Calculated properties

DFT (PBEsol) run on monoclinic ordered PbSe0.4Te0.6 (No. 12), -0.5% (001) biaxial strain (remark: doubtful) finished: mean electron effective mass = 0.13 m_e